Computed values

(10-11)-oriented KSnF3 surface (R-3, No. 148), 5.3 Å thick film | DFT-r2SCAN | γ_surf: 0.29 J/m²
LaPdHg (P31m, No. 157), neutral Hg-site vacancy, supercell of 27 atoms | DFT-r2SCAN | DOS near EF (about ±0.4 eV): 0.683 states/eV per atom